Q: What does HSE give for OH on Te's site in free-standing monolayer 2H-WTe2 (remark: the same atoms are lower as another defect; such sites, shapes and spins missed their lab check)?
A: The net spin moment (charge +1) is 0.0 μB and the net spin moment (charge 0) is 1 μB.

Q: What does r²SCAN give for an In atom (bonded to 5 O at 2.06 to 2.19 Å) in amorphous indium gallium zinc oxide with an atomic ratio of In:Ga:Zn = 2:3:1 (defect-free, quenched sample 3) (remark: such values missed their lab check, which had only other elements; a learned potential made the glass)?
A: The quadrupole coupling C_Q of ¹¹⁵In is -197 MHz and the field-gradient asymmetry η is 0.43.

Q: What does HSE06 on r2SCAN geometries give for an O atom (bonded to 1 In, 1 Ga and 2 Zn; 3.63 Å from the defect) at an O vacancy holding one H (charge -1; as H on metal; the missing O was bonded to 1 In, 1 Ga and 1 Zn; nearest metals Zn at 1.7 Å, In at 2.0 Å, Ga at 2.6 Å, Ga at 3.4 Å and Ga at 3.6 Å) in melt-quenched amorphous InGaZnO4 (quench rate 3 K/ps) (remark: such values missed their lab check; a learned potential made the glass; metals trap two of the electrons, and in HSE06 such forms are almost never as stable as charge +1)?
A: The quadrupole coupling C_Q of ¹⁷O is 2.12 MHz.

Q: What does r2SCAN+rVV10 give for a free-standing (101) film of 6 cation layers cut from tetragonal (P42/nmc) ZrO2 (indexed on a 3.6 × 3.6 × 5.2 Å cell, bare, doped with 1 La for Zr and 1 interstitial H per 45 Å² cell, dopants in the outermost cation layer) (remark: not checked against measurements)?
A: The mean change on doping in the bond vectors of cation layer 1 (counted from the face near the dopants) is 0.35 Å, the mean change on doping in the bond vectors of cation layer 2 (counted from the face near the dopants) is 0.12 Å, the mean change on doping in the bond vectors of cation layer 3 (counted from the face near the dopants) is 0.04 Å, the mean change on doping in the bond vectors of cation layer 4 (counted from the face near the dopants) is 0.02 Å, the mean change on doping in the bond vectors of cation layer 5 (counted from the face near the dopants) is 0.02 Å and the mean change on doping in the bond vectors of cation layer 6 (counted from the face near the dopants) is 0.05 Å.